Crystal, Space group, System, Functional, Remark, Result
surface reaction BHN(CH3)2_ads → BN(CH3)2_ads + H_ads on single-crystal Mo(321), -, -, harmonic transition-state theory on RPBE//rev-vdW-DF2, -, log10 kf(200 °C) in s⁻¹ 11.8; log10 kf(300 °C) in s⁻¹ 12.1; log10 kf(400 °C) in s⁻¹ 12.2; log10 of the backward rate constant in site⁻¹ s⁻¹ at 300 °C and unit coverages 7.7
hydroxylated monoclinic HfO2(-111) with terminal and bridging OH densities of 2.3 and 2.3 nm⁻² respectively, -, "band of the O-H stretch of OH bonded to Hf (one mode per cell) at the reacting site after the step (O)2HfCl2* + H2O → (O)2HfCl(OH)* + HCl (earlier: HfCl4 binds at O-H and loses Cl as HCl, then the grafted group loses Cl as HCl to another O-H), A_cell = 1.3 nm²", DFT (PBEsol), not checked against measurements; the product may have lower forms, IIR per cell (E ⊥ surface) 10 km/mol
the aqueous cleavage of the Si-H bond of Si(SiH3)3-H (a cluster model of silicon) by OH⁻ with N(CH3)4⁺, -, "3 further explicit waters, etchant at 1 mol/L, its parts already together, associative path", PBE0-D3(BJ)/SMD//B3LYP-D4, "this method missed its lab check; in ωB97M-V/SMD it lies below a neighboring minimum, so is no barrier from that side", "G_rel(TS2) at 25 °C (Si–H bond rupture, isolated reactants = 0) 70.1 kJ/mol"
crystalline LaCl3, P63/m, etch reaction LaCl3(s) + 3 Hhfac(g) → La(hfac)3(g) + 3 HCl(g), HSE06-D3(BJ)//r2SCAN+rVV10, only r2SCAN+rVV10 has a lab check's verdict, overall reaction energy per removed atom 2.38 eV
upward diffusion of subsurface oxygen at the Al/Sc-terminated (111) facet of Al3Sc, -, "initial state: most stable subsurface site down to 2.15 Å, final state: most stable surface site, 1.1 O atoms nm⁻²", BEEF-vdW + harmonic transition-state theory on rescaled rev-vdW-DF2 geometries and vibrations, not checked against measurements, base-10 logarithm of the rate constant in s⁻¹ at 200 °C 9.4; base-10 logarithm of the rate constant in s⁻¹ at 300 °C 10.0; base-10 logarithm of the rate constant in s⁻¹ at 400 °C 10.5
amorphous Al2O3 with 7.2 OH/nm², -, "reaction [C6H5N]H* + MoO2Cl2 → [C6H5N]MoO2Cl* + HCl at a full inhibitor layer of aniline (bound by aniline + OH* → C6H6N* + H2O; 4.5 per nm²), less one molecule per cell,, supercell area 1.11 nm², p_gas = 10 Pa", transition-state theory on r2SCAN+rVV10, not checked against measurements; one patch of a glass that a learned potential made; the slab has a lower form; with estimated vibrations, "log10 of the first-order pre-exponential factor for reaction of the adsorbed species in s⁻¹ at 400 °C 13.2; log10 k_fwd (k_fwd in s⁻¹, adsorbed reactant) at 400 °C 7.8"
clean Ru(0001) surface, -, "surface Ru atom (bonded to 9 Ru, and to S of the adsorbate; level with the adsorbate-free surface's top heavy atom; one of 2 alike) beside intact adsorbed PhSH, adsorbate coverage of 0.99 per nm²", PBEsol ΔSCF on r2SCAN+rVV10 geometries, "its lab check passed, but had no case like this; at best metastable, as a reacted form is lower", "EB(Ru 3d5/2) (EF = 0, calibrated to one experimental line) 279.78 eV; Ru 3d5/2 binding energy shift relative to the substrate peak -0.21 eV"
"In-Ga-Zn oxide (amorphous, 4:2:3 metal atomic ratio)", -, "Zn atom (bonded to 4 O and 1 H; to 5 O without the defect; 1.99 Å from the defect) at an O vacancy holding two H (charge 0; as two H on metals; the missing O was bonded to 3 In and 1 Zn; nearest metals Zn at 2.1 Å, In at 2.2 Å, In at 2.3 Å, In at 2.5 Å and Zn at 3.1 Å)", LAK on r2SCAN geometries, such values missed their lab check; a learned potential made the glass, ⁶⁷Zn quadrupolar coupling constant C_Q -21.8 MHz
gas-phase dissociative ionization e⁻ + CF3COMe → CF3⁺ + CH3CO + 2 e⁻, -, "parent molecule: 1,1,1-trifluoroacetone", r2SCAN-D4//ωB97X-D3(BJ), -, 0 K thermochemical threshold energy 12.44 eV
Ni2CaSi2, "I4/mmm, no. 139", "monocrystalline, zero surface specularity, mean over crystallographic orientations", RPBE + a Boltzmann size-effect model, not checked against measurements; its bulk resistivity comes from a calculation that missed its lab check, "line resistivity at 295 K (5 nm CD, aspect ratio 1) 33.1 micro-ohm cm; line resistivity at 295 K (10 nm CD, aspect ratio 1) 23.2 micro-ohm cm; line resistivity at 295 K (20 nm CD, aspect ratio 1) 18.3 micro-ohm cm; line resistivity at 295 K (50 nm CD, aspect ratio 1) 15.5 micro-ohm cm"
a-InGaO (In:Ga = 2:1), -, "O atom (bonded to 3 In and 1 Ga; 3.63 Å from the defect) at an O vacancy holding two H (charge 0; as two H on metals; the missing O was bonded to 4 In; nearest metals In at 2.1 Å, In at 2.2 Å, In at 2.6 Å, In at 2.6 Å and In at 3.5 Å)", LAK on r2SCAN geometries, such values missed their lab check; a learned potential made the glass, ¹⁷O quadrupolar coupling constant C_Q 2.39 MHz
AlH2(hfac) adsorbed on Al-terminated θ-CuAl2(001), -, hfac: hexafluoroacetylacetonate, r2SCAN+rVV10//rev-vdW-DF2, the same calculation in rev-vdW-DF2 missed its lab check, "E_ads (negative if bound) -3.02 eV; E_form (ref. Al(s), H2O(g), CH4(g), HF(g), H2(g)) 6.56 eV"
electron-attachment-induced cleavage of vapor-phase H2NCH2CH2NH2 into neutral NH2CH2CH2NH and the atomic hydrogen anion, -, parent molecule: ethylenediamine, CCSD(T)//ωB97X-D3(BJ), not checked against measurements, 0 K thermochemical threshold energy 3.48 eV
OH-terminated α-cristobalite SiO2(101) bearing 4.9 single Si–OH groups per square nanometer, -, "C atom (in a molecule with no bond to the surface; bonded to H and 2 C; one of 5 alike) of intact adsorbed SiPh(OMe)3, adsorbate coverage of 0.61 per nm²", HSE06 ΔSCF on r2SCAN+rVV10 geometries, "its lab check passed, but had no case like this", "C 1s core-level binding energy (CLBE, from the surface's pre-adsorption vacuum level, aligned to one measured peak) 291.03 eV"
bare anatase TiO2(101), -, "ordered monolayer of the carboxylic acid C12H24O2 (R-COOH → RCOO* + H*, R = undecyl, H* on a surface anion), 5.17 molecules per nm², 2 per cell", r2SCAN+rVV10 on rev-vdW-DF2 geometries, not checked against measurements, SAM formation energy per molecule vs the unfunctionalized surface and gas-phase precursor (negative if exothermic) -2.23 eV
an isolated pair of neutral P and Ta atoms, -, "lowest electronic state found, spin-unrestricted", scalar-relativistic CCSD(T), unlike r2SCAN's, net number of unpaired spins at a separation of 1.4 Å 2
Si(001)-(2×1):H at an in-plane strain of +1.5%, -, "reaction H* + H* → H2(g) (recombinative desorption) with one atom from each of two neighbouring top atoms that aren't dimerised (SiH-H and SiH-H), lateral cell area of 2.44 nm²", ωB97M-V//r2SCAN+rVV10, not checked against measurements, energy of reaction to the separated products 0.36 eV; surface reaction energy excluding product desorption 0.34 eV; desorption energy E_des (gaseous product) 0.02 eV
CH3CH2CH2 adsorbate on the Hf/N-terminated HfN(100) facet, -, -, rev-vdW-DF2, the program warned about an electronic state, "shortest interfacial C–Hf bond, adsorbate C to surface Hf 2.31 angstrom; shortest interfacial H–Hf bond, adsorbate H to surface Hf 2.33 angstrom; longest carbon-carbon bond length in the adsorbate 1.54 angstrom"
clean Mo(110) versus NH2-terminated AlN(0001) with one quarter of the top Al atoms carrying NH3 instead, -, "initial uptake of bis(cyclopentadienyl)dihydridomolybdenum with no inhibitor, partial pressure of the precursor: 10 Pa", transition-state theory on optB88-vdW//r2SCAN+rVV10 (no better than guessing on published processes), "r2SCAN+rVV10 missed its lab check on sticking probabilities; first steps on ideal surfaces, not a film's selectivity; this approach missed its lab check on selectivity; uptake on Mo(110) may be too high", orders of magnitude by which uptake on Mo(110) is faster than on AlN at 150 °C 32.1; orders of magnitude by which uptake on Mo(110) is faster than on AlN at 250 °C 26.8; orders of magnitude by which uptake on Mo(110) is faster than on AlN at 350 °C 23.2
AlRh, "Pm-3m, no. 221", V_Rh–V_Al complex, r2SCAN meta-GGA, not checked against measurements, ΔVm 1.4 Å³; harmonic transition state theory (hTST) attempt frequency 110 THz; imaginary mode frequency at the transition state (absolute value) 3.7 THz
oxidation of Si(GeH3)(SiH3)(OH)-SiH3 (a cluster analogue of SiGe) at its Si-Si linkage by H2O2 in aqueous media, -, "3 additional explicit water molecules, 1 M etchant, stepwise oxidation", ωB97M-V/SMD//B3LYP-D4, "this method missed its lab check; in ωB97M-V/SMD it lies below a neighboring minimum, so is no barrier from that side", "G_rel of the Si–O bond-forming, H-transfer transition state TS1 (25 °C, zero at separated reactants) 73.5 kJ/mol"
wurtzite Al0.67Sc0.33N with Be on 18.8% of the cation sites and compensating vacancies on 6.25% of the N sites, -, "stress-free, one quasi-random Al23Sc16Be9N45 cell, single domain", DFT-LDA, not checked against measurements, "piezoelectric coefficient e33 3.03 C/m²; piezoelectric coefficient e31 -0.64 C/m²; piezoelectric coefficient e15 -0.08 C/m²; e31,f piezoelectric coefficient of a substrate-clamped film -3.00 C/m²"
near-interface V_O at the 4H-SiC(0001)/Al2O3 interface, -, "4.8 Å into amorphous Al2O3 from interface 1 (Si face, (0001), of 4H-SiC), site bonded to 4 Al", TASK, one site in one model; a metastable level in HSE06; the same calculation in HSE06 missed its lab check, +1/0 trap level above the valence band edge of 4H-SiC 1.21 eV
AlMe3 adsorbed on amorphous Si3N4 with 4.3 NH2 and 4.3 NH per nm², -, "intact molecule, surface coverage 0.86 nm^-2", r2SCAN+rVV10, "one small patch, and a learned potential made the glass; the surface is metastable, as it has a lower form", adsorption-induced deformation energy of the surface 0.27 eV; adsorbate preparation energy 0.48 eV; interaction energy of adsorbate and substrate frozen in their adsorbed geometries -2.40 eV; nonlocal correlation contribution to the adsorption energy (dispersion) -0.39 eV
non-crystalline SiC hydrogenated to 42 at.% H (cell formula Si40C44H60), -, "reaction Si-H + HF → Si-F + H2 of one molecule with one Si-H bond, cleavage of one 1.49 Å bond chosen for a low-lying transition state, the Si under attack having one H neighbor at 1.49 Å and three C at 1.86, 1.90 and 1.92 Å, the leaving H bonded to 1 Si", r2SCAN+rVV10, not checked against measurements; the glass is a bond-switching model, energy of the molecular precursor state relative to the gas-phase molecule plus the empty glass -0.42 eV
the aqueous cleavage of the Si-O bond of Si(CH3)(OH)2-OSiH3 (a cluster model of a low-k organosilicate) by H2F3⁻, -, "3 further explicit waters, etchant at 1 mol/L, associative path", r2SCAN-D4/SMD//B3LYP-D4, this method missed its lab check, Gibbs free energy of the product complex relative to the separated reactants at 25 °C 3.1 kJ/mol
"Cl-terminated Si(001)-(2×1) with a subsurface P neighbour (one atom, just below the reaction site)", -, "reaction GeH4(g) + Cl* → H* + GeH3Cl(g) (exchange with a surface group; the two bonds swap partners) at a surface Si atom, lateral cell area of 2.36 nm²", HSE06-D3(BJ)//r2SCAN+rVV10, not checked against measurements; its electronic state is in doubt, "E_ads of the unreacted molecule (negative = bound) -0.19 eV; reaction energy ΔE, separated reactants → separated products 0.29 eV; ΔE_rxn from the separated reactants to the adsorbed products, prior to desorption 0.30 eV"
CO2 adsorbate on the Co/Si-terminated CoSi2(110) facet, -, -, detailed balance with unit sticking on rev-vdW-DF2, this method missed its lab check on binding energies, common logarithm of the desorption rate coefficient k_des in s⁻¹ at 200 °C 9.7; common logarithm of the desorption rate coefficient k_des in s⁻¹ at 300 °C 10.9; common logarithm of the desorption rate coefficient k_des in s⁻¹ at 400 °C 11.7
"O-terminated TiN(111) (1 ML of O on the sites of the next N layer, with H on one third of the O atoms)", -, "C atom (bonded to H and 2 C; one of 5 alike) of intact adsorbed benzaldehyde, adsorbate coverage of 1.08 per nm²", PBEsol ΔSCF on r2SCAN+rVV10 geometries, not checked against measurements; an idealized termination; a bond of the surface opens, "core-level C 1s binding-energy shift (relative to C bonded to H and 2 C in gaseous benzaldehyde, 1.38 and 1.40 Å from its heavy neighbours, after adding the adsorbate-free surface's work function) -2.75 eV"
+2 charged peroxide defect (self-trapped holes) in melt-quenched amorphous InGaZnO4 (3 K/ps), -, "on atoms within a few Å of an O site at the VBM, initially bonded to Ga (1.80 Å), Zn (1.91 Å) and Zn (1.98 Å)", HSE06 (relaxed in HSE06), "a learned potential made the glass; not checked against measurements, and a related check on crystals missed; one site in one model", correlation energy U including structural relaxation -0.28 eV
the gas-phase dissociative electron attachment e⁻ + OsI2 → OsI + I⁻, -, -, B2GP-PLYP-D3(BJ)//ωB97X-D3(BJ), "not checked against measurements; includes a large, rough spin-orbit shift", 0 K thermochemical threshold energy 0.16 eV
amorphous In-Ga oxide (In:Ga = 3:1), -, "In atom (neighbours O at 2.07, 2.07, 2.16, 2.29 and 2.29 Å; nearest metal Ga at 3.01 Å; 2.13 Å from the defect) at an O vacancy (charge +1; the missing O was bonded to 2 In and 1 Ga; nearest metals Ga at 1.8 Å, In at 2.1 Å, In at 2.7 Å, In at 2.9 Å and In at 3.7 Å)", r2SCAN meta-GGA, not checked against measurements; a learned potential made the glass; this method's Ga and In couplings were 30 to 70% too small in two measured radicals; the isotropic part lacks core polarization; this form is never the stable one in HSE06, ¹¹⁵In hyperfine tensor average (Axx + Ayy + Azz)/3 308 MHz; smallest-magnitude principal value of the ¹¹⁵In hyperfine tensor 280 MHz; principal value of A(¹¹⁵In) with the second-largest magnitude 286 MHz; A_max(¹¹⁵In) (hyperfine principal value of largest magnitude) 358 MHz